CuGaO2 (Pna21) | MACE-MPA-0 (machine-learned potential) | E_form: -1.32 eV per atom
monoclinic LuTa3O9 (P2_1/m), -2.25% (100) biaxial strain | PET-OMAD-S (machine-learned potential) | V/N: 12.0 Å^3/atom
orthorhombic TaIrSi2 (Pmn2_1), +3% equibiaxial strain in (001), other strain components zero | PET-OMat-S (machine-learned potential) | energy relative to the unstrained structure: 34.73 meV/atom | average in-plane stress (tensile positive): 11.81 GPa
CrMoN2 (P4/mmm) | GGA-PBEsol | DOS within ~0.2 eV of EF: 0.735 states/eV per atom | average band velocity magnitude at EF: 3.750 10⁵ m/s | spin polarization P close to the Fermi level: 11.32 % | largest atomic spin magnetic moment: 2.277 μB